DFT results

1. NaSiP3 (P-42_1m): HSE06 ΔEf -0.27 eV atom⁻¹
2. Li2Cu5S5 (C2): PBEsol ΔEf -0.49 eV atom⁻¹
3. Pt4ZnB2 (P-3m1): r2SCAN ΔEf -0.28 eV atom⁻¹
4. TaSi2 (I4/mmm): r2SCAN ΔEf -0.37 eV atom⁻¹; vs expt.: TaSi2 (C40, P6222): formation enthalpy = -28 kcal/mol
5. NaGeB3 (Pnnm): r2SCAN ΔEf -0.09 eV atom⁻¹
6. Mg4Zn5V6O24 (I-4): HSE06 ΔEf -2.30 eV atom⁻¹
7. Ti2Mo3CrC6 (P-6m2): r2SCAN ΔEf -0.41 eV atom⁻¹
8. YCo3O6 (C2/c): r2SCAN ΔEf -1.96 eV atom⁻¹
9. PbDyBi3Si3O13 (P3): r2SCAN ΔEf -2.40 eV atom⁻¹
10. chalcopyrite BeSiAs2: HSE06 ΔEf -0.29 eV atom⁻¹
11. Ru4Ga4Ge4Si (Cmce): r2SCAN ΔEf -0.26 eV atom⁻¹
12. Cu2SiS3 (Cmc2_1): HSE06 ΔEf -0.58 eV atom⁻¹